Simulation summary

We ran DFT (r2SCAN) on ZnHfS2O (Cc) and found that its mean bond length at the O site for 4-fold coordination is 2.311 Å and its mean bond length at the S site for 4-fold coordination is 2.580 Å.